Calculated properties

Hf2 Hg1 Pd3 (P4mm) by DFT (r2SCAN) -> absorption of a small sphere in water (400 to 700 nm) 10 μm²/μm³, absorption of a small sphere in water (700 to 1350 nm) 6.5 μm²/μm³
Hf1 Pt6 Zn5 (Cmmm) by DFT (r2SCAN) -> permittivity at 633 nm (ε1) 1.4, permittivity at 633 nm (ε2) 19